crystal & case & functional & remark & enthalpy of reaction at 298 K [eV] \\
\hline
reaction 6 Al(N(CH3)2)3(g) + 1/2 [ScCl3]2(g) → Al3Sc(s) + 3 AlCl(g) + 18 CH3NCH2(g) + 9 H2(g) & - & ωB97M(2) with measured sublimation enthalpies and rev-vdW-DF2's formation energy of the solid & the same calculation in ωB97M-V missed its lab check & 29.68 \\
reaction 2 MoOCl3(g) + 2 SiH4(g) → Mo(s) + MoO2Cl2(g) + 2 SiCl2(g) + 4 H2(g) & - & ωB97M-V with measured sublimation enthalpies & this method missed its lab check & -0.92 \\
the reaction 4 Ru(acac)3(g) + 26 Al(CH3)2Cl(g) + 12 H2(g) → Ru4Al13(s) + 13 Al(CH3)Cl2(g) + 6 CH3CCC(CH3)O(g) + 6 CH3CHO(g) + 6 CH3CCH(g) + 39 CH3(g) + 12 H2O(g) & acac: acetylacetonate & ωB97M-V with measured sublimation enthalpies and rev-vdW-DF2's formation energy of the solid & this method missed its lab check & 79.89 \\
reaction 3 NiCp(NO)(g) + SiCl4(g) + 7/2 H2(g) → Ni3Si(s) + 3 CpH(g) + 3 NO(g) + 4 HCl(g) & - & ωB97M(2) with measured sublimation enthalpies and rev-vdW-DF2's formation energy of the solid & the same calculation in ωB97M-V missed its lab check & 4.93 \\
reaction 2/3 Ru3(CO)12(g) + Si3H8(g) → Ru2Si3(s) + 8 CO(g) + 4 H2(g) & - & ωB97M(2) with measured sublimation enthalpies and rev-vdW-DF2's formation energy of the solid & the same calculation in ωB97M-V missed its lab check & 1.06 \\
reaction 3 RhF6(g) + 17/2 SiH3N(CH3)2(g) → Rh3Si4(s) + 9/2 SiF4(g) + 17/2 HN(CH3)2(g) + 17/2 H2(g) & - & ωB97M(2) with measured sublimation enthalpies and rev-vdW-DF2's formation energy of the solid & the same calculation in ωB97M-V missed its lab check & -55.94 \\
the reaction Pt(CH3)3Cp(g) + 2 SiH3Cl(g) → PtSi(s) + CpH(g) + SiCl2(g) + 3/2 C2H4(g) + 4 H2(g) & - & CCSD(T) with measured sublimation enthalpies and rev-vdW-DF2's formation energy of the solid & - & -0.29 \\
overall reaction Rh(CH$_2$CHCH$_2$)$_3$(g) + 3 AlH(CH$_3$)$_2$(g) = RhAl(s) + 2 Al(CH$_3$)$_3$(g) + 3 CH$_3$CHCH$_2$(g) & - & ωB97M(2) with measured sublimation enthalpies and rev-vdW-DF2's formation energy of the solid & the same calculation in ωB97M-V missed its lab check & -5.12 \\
reaction 3 Ir(EtCp)(cod)(g) + 5 SiH2I2(g) → Ir3Si5(s) + 3 cyclo[C(CHCH3)CHCHCHCH](g) + 3 CHCCCH(g) + 6 C2H2(g) + 31/2 H2(g) + 10 I(g) & cod: 1,5-cyclooctadiene & CCSD(T) with measured sublimation enthalpies and rev-vdW-DF2's formation energy of the solid & - & 41.66 \\
TiSi$_2$(s) growth from the gas-phase reactants TiF$_4$ + 3 SiH$_3$CH$_3$ with SiF$_4$, 3 H$_2$ and 3 CH$_4$ as gaseous by-products & - & CCSD(T) with measured sublimation enthalpies and rev-vdW-DF2's formation energy of the solid & - & -3.26 \\
reaction Ir(MeCp)(cod)(g) + 28 H2O(g) → Ir(s) + 14 CO2(g) + 75/2 H2(g) & cod: 1,5-cyclooctadiene & ωB97M(2) with measured sublimation enthalpies & the same calculation in ωB97M-V missed its lab check & 11.87 \\
reaction Ta((CH3)3CN)(N(CH3)2)3(g) + 2 SiH3CH3(g) → TaSi2(s) + CH3C(CH2)CH3(g) + 1/3 CH3CHCH2(g) + 3 CH3NCH2(g) + HCN(g) + 13/2 H2(g) & - & CCSD(T) with measured sublimation enthalpies and rev-vdW-DF2's formation energy of the solid & - & 5.68 \\
reaction Rh(acac)(CO)2(g) + 21/2 O3(g) → Rh(s) + 4 CO2(g) + 3 CO(g) + 21/2 O2(g) + 7/2 H2O(g) & acac: acetylacetonate & CCSD(T) with measured sublimation enthalpies & - & -37.64 \\
reaction RuCl2(CO)3(g) + 2 SiH(CH3)3(g) → Ru(s) + 2 SiCl(CH3)3(g) + 3 CO(g) + H2(g) & - & ωB97M(2) with measured sublimation enthalpies & the same calculation in ωB97M-V missed its lab check & -0.78 \\
reaction Co(Me-amd)2(g) + 3/2 Al(CH3)2Cl(g) → CoAl(s) + 1/2 AlCl3(g) + 2 CH3CN(g) + 5/2 C2H2(g) + 2 HCN(g) + 7 H2(g) & Me-amd: N,N'-dimethylacetamidinate & ωB97M-V with measured sublimation enthalpies and rev-vdW-DF2's formation energy of the solid & this method missed its lab check & 9.15 \\
the reaction RhCp(CO)2(g) + SiHCl3(g) + 3/2 H2(g) → RhSi(s) + CpH(g) + 2 CO(g) + 3 HCl(g) & - & CCSD(T) with measured sublimation enthalpies and rev-vdW-DF2's formation energy of the solid & - & 1.24 \\